## Bi at the Σ9 (221)[1-10] symmetric tilt grain boundary in fcc Cu, substituting on the most open Cu site, one solute atom per 0.77 nm²
r²SCAN results
remark: this method missed its lab check
segregation energy from a substitutional site in bulk Cu (negative if bound): -0.64 eV